An N atom (in C8H20MoN3; bonded to 2 H and Mo; accepting an H bond from O) of the adsorbed product of the step O-Mo(NtBu)2(NMe2)* + NH3 → O-Mo(NtBu)2(NH2)* + HNMe2 (earlier: Mo(NtBu)2(NMe2)2 binds at O-H and loses NMe2 as HNMe2) on hydroxylated α-cristobalite SiO2(101) (single silanols, 4.9 OH/nm²) (coverage 0.61 × 10¹⁴ cm⁻²) was studied in r2SCAN on r2SCAN+rVV10 geometries (remark: the product may have lower forms), where its Q_Bader of N (ground state) equals -1.34 e, its Q_Bader of N (final state, incl. core-hole charge) equals -1.25 e and its adsorbate Bader electron gain in the core-hole state (overstates charge transfer) equals 0.17.

Within HSE06 ΔSCF, a Hf atom (bonded to 7 O at 2.02 to 2.79 Å; 4.2 Å into the amorphous HfO2 from the SiO2/HfO2 interface nearest the channel's upper face) in a stack of HfO2/SiO2 on Si(001) (model 2) (remark: atoms' shifts narrowly missed their lab check; one small model of the interface; a final state kept from drawing electrons into an empty level; the frozen core made Hf's shifts 21% too large in test molecules) is found to have a ΔBE(Hf 4f) vs. the amorphous HfO2 interior mean of 0.36 eV.

Within PBE0-D3(BJ)/SMD//B3LYP-D4 with 12 explicit outer waters, the dissociation of aqueous [TiCl(OH)(H2O)4]²⁺ into [TiOCl(H2O)4]⁺ and H⁺ (remark: the same calculation in ωB97M-V/SMD missed its lab check; the method's mean absolute error on like measurements is 2.2 log units) is found to have a dissociation constant (pKa, 25 °C) of -3.3.

the reaction Al(CH3CH(CH2)CH3)Br* → Al(CH3CH(CH2)CH3)* + Br* on Al-terminated Al3Ta(110) was studied in RPBE//rev-vdW-DF2 (remark: this method puts whole depositions too far uphill), where its ΔEr (each adsorbed species calculated separately) equals 0.30 eV.